Computed values

r²SCAN on r²SCAN+rVV10 geometries predicts that a surface W atom (bonded to 2 O and 10 W, and to S of the adsorbate; 1.2 Å below the adsorbate-free surface's top heavy atom) beside the adsorbed product of the step H2S → SH* + H* (H2S dissociates at a bond to H) on W(110), with half a layer of O in threefold hollows (2×1) (coverage 0.88 per nm²) (remark: the product may have lower forms) has a Q_Bader of W (ground state) of 0.69 e and a q_Bader(W) with the core hole (hole charge included) of 0.15 e.